Calculations on Zn2SiO4 (R-3, no. 148) with r²SCAN for the defects, against the other code's G0W0 band edges yield a n-type doping limit below G0W0's conduction-band bottom of -0.27 eV.

Calculations on Sc3Ga5O12 (Cm, no. 8) with r²SCAN for the defects, against the other code's G0W0 band edges yield a n-type doping limit below G0W0's conduction-band bottom of -0.10 eV.

Calculations on Ba2SeO5 (I4mm, no. 107) with r²SCAN+rVV10 for the defects, against the other code's G0W0 band edges yield a n-type doping limit below G0W0's conduction-band bottom of 1.72 eV.